the interfacial Li hop in Si(001)/SiO2 (model B, O-Si⁴⁺-O route around site 22, ∠Si-O-Si 150°/152°, q = +1) was studied in PET-MAD (a learned potential), where its form. energy (ref. atom in c-Si and same-charge host) equals -0.7 eV and its migration energy barrier equals 0.168 eV. B hopping along Si²⁺-O-Si⁴⁺ at a Si(001)/SiO2 interface, model B (across 21: Si-O-Si 150°) with charge +1 was studied in r²SCAN (VASP, relaxed), where its form. energy (ref. atom in c-Si and same-charge host) equals 2.08 eV and its total-energy change for the migration step equals 0.124 eV. Within HSE06 (CP2K, on a learned potential's structure), O migration in the +1 charge state along the Si⁰–Si²⁺–O path at the Si(001)/SiO2 interface (model B, entry 35, Si–Si distance 2.42 Å, Si–O–Si angle 145°) is found to have a form. energy (ref. atom in c-Si and same-charge host) of -1.72 eV and a migration energy barrier of 6.13 eV. Within r²SCAN (VASP, relaxed), H hopping along Si⁰-Si¹⁺-O at a Si(001)/SiO2 interface, model A (entry 16: Si-Si 2.34 Å, Si-O-Si 139°) with charge +1 is found to have a form. energy (ref. atom in c-Si and same-charge host) of -0.84 eV and a total-energy change for the migration step of -0.294 eV.